Simulation summary

| formula | space group | system | method | remark | result |
|---|---|---|---|---|---|
| polar Pca2₁ orthorhombic ZrO2 | - | (001) film, biaxial strain ε = +1%, uniform switching, tetragonal pathway | RPA@r2SCAN on r2SCAN+rVV10 geometries | not checked against measurements | polarization reversal barrier 48.2 meV per formula unit |
| gas-phase reaction PtCl3 → PtCl2 + Cl | - | - | a collision-limit estimate on CCSD(T)//PBE0-D3(BJ) | not checked against measurements; spin-orbit coupling is treated only roughly; the program warned about an electronic state | log10 of the upper limit to the high-pressure-limit rate constant (s⁻¹) at 200 °C -4.2; log10 of the upper limit to the high-pressure-limit rate constant (s⁻¹) at 300 °C -0.8; log10 of the upper limit to the high-pressure-limit rate constant (s⁻¹) at 400 °C 1.5 |
| Zr5GaSn3 | P63/mcm | r2SCAN structure | LAK | - | Fermi velocity averaged over the Fermi surface 3.54 ×10⁵ m/s |
| reduced-density amorphous InGaZnO4 (ρ = 5.24 g cm⁻³) | - | Ga atom (bonded to 4 O; 3.41 Å from the defect) at an O vacancy holding one H (charge -1; as H on metal; the missing O was bonded to 1 In and 2 Zn; nearest metals Zn at 1.9 Å, In at 2.4 Å, Zn at 2.8 Å, Ga at 3.2 Å and Ga at 3.4 Å) | LAK on r2SCAN geometries | such values missed their lab check; a learned potential made the glass; metals trap two of the electrons, and in HSE06 such forms are almost never as stable as charge +1; the sign means little, as η is near 1 | C_Q (e²qQ/h) of ⁷¹Ga 12.6 MHz |